We ran HSE06 on BSc₃Sn (space group Pm3̄m) and found that its bulk modulus in HSE06 is 90 GPa, its shear modulus in HSE06 is 79 GPa and its Young's modulus in HSE06 is 183 GPa. When MgN₂Zr (space group I4₁/amd) is calculated with HSE06, the bulk modulus in HSE06 is 202 GPa, the shear modulus in HSE06 is 145 GPa and the Young's modulus in HSE06 is 351 GPa. We ran HSE06 on Al₂MoZn (space group I4/mmm) and found that its bulk modulus in HSE06 is 152 GPa, its shear modulus in HSE06 is 115 GPa and its Young's modulus in HSE06 is 276 GPa. We ran HSE06 on ordered Ga₀.₅Al₀.₅N (space group P3m1) and found that its bulk modulus in HSE06 is 206.1 GPa, its shear modulus in HSE06 is 123 GPa and its Young's modulus in HSE06 is 307 GPa. We ran HSE06 on CuSY₂ (space group Cmcm) and found that its bulk modulus in HSE06 is 81.8 GPa, its shear modulus in HSE06 is 35 GPa and its Young's modulus in HSE06 is 91 GPa. We ran HSE06 on orthorhombic perovskite AlO₃Sc and found that its bulk modulus in HSE06 is 229 GPa, its shear modulus in HSE06 is 131 GPa and its Young's modulus in HSE06 is 330 GPa. Measurements on it find a bulk modulus of 218 GPa (GdFeO3-type perovskite, isothermal, from high-pressure compression) and a shear modulus of 140 GPa (perovskite, isotropic aggregate value). When TaRuSb (space group F-43m) is calculated with HSE06, the bulk modulus in HSE06 is 201 GPa, the shear modulus in HSE06 is 84 GPa and the Young's modulus in HSE06 is 222 GPa. We ran HSE06 on Nd2Ti3O8Br2 (space group Pbcn) and found that its bulk modulus in HSE06 is 79 GPa, its shear modulus in HSE06 is 46 GPa and its Young's modulus in HSE06 is 115 GPa. We ran HSE06 on IrO₆Sr₄ (space group R3̄c) and found that its bulk modulus in HSE06 is 104 GPa, its shear modulus in HSE06 is 48 GPa and its Young's modulus in HSE06 is 125 GPa. When c-Na₃PSe₄ is calculated with HSE06, the bulk modulus in HSE06 is 21.7 GPa, the shear modulus in HSE06 is 6 GPa and the Young's modulus in HSE06 is 17 GPa. When chalcopyrite GaLiTe₂ is calculated with HSE06, the bulk modulus in HSE06 is 29 GPa, the shear modulus in HSE06 is 15 GPa and the Young's modulus in HSE06 is 37.8 GPa. When trigonal As₂Mg₃ is calculated with HSE06, the bulk modulus in HSE06 is 58.1 GPa, the shear modulus in HSE06 is 25 GPa and the Young's modulus in HSE06 is 65 GPa. When AgLiO (space group I4/mmm) is calculated with HSE06, the bulk modulus in HSE06 is 68.9 GPa, the shear modulus in HSE06 is 25 GPa and the Young's modulus in HSE06 is 67 GPa. When CTeY₂ (space group P6₃/mmc) is calculated with HSE06, the bulk modulus in HSE06 is 92.9 GPa, the shear modulus in HSE06 is 63 GPa and the Young's modulus in HSE06 is 155 GPa. When ordered Mg₀.₇₅Hg₀.₂₅Te (space group P4̄3m) is calculated with HSE06, the bulk modulus in HSE06 is 38 GPa, the shear modulus in HSE06 is 14 GPa and the Young's modulus in HSE06 is 37 GPa. We ran HSE06 on GeO₅SrZr (space group C2/c) and found that its bulk modulus in HSE06 is 107 GPa, its shear modulus in HSE06 is 53 GPa and its Young's modulus in HSE06 is 136 GPa.